Q: What does PET-OMAD-S (machine-learned potential) give for NiCoGe2 (Pmn21)?
A: The volume is 12.9 Å³/atom.